We ran RPBE on an isolated Ir adatom on Cu(110) under 1.5% biaxial tensile strain (remark: not checked against measurements; the adatom is metastable, as it's lower once it enters or rearranges the surface) and found that its hopping diffusion barrier in the easiest direction is 0.481 eV, its hopping diffusion barrier in the second easiest direction is 1.978 eV and its barrier for exchange with a surface atom is 0.281 eV.